Computed values

Q: What does r2SCAN+U+rVV10 shifted to the HSE06 gap give for TlFe₂Cl₆ (#5)?
A: The long-wavelength limit of the optical refractive index n∞ is 1.86, the ion-clamped dielectric constant is 3.48, the n(589 nm) is 1.97, the optical anisotropy Δn in the long-wavelength limit is 0.061, the birefringence value (Δn) at λ = 589 nm is 0.097 and the direct absorption onset at α = 1 μm⁻¹ is 2.52 eV.

Task: estimate the r2SCAN meta-GGA result for Rb₃NaZn₂H₈ (#164).
Answer: volume per atom 17.0 Å³/atom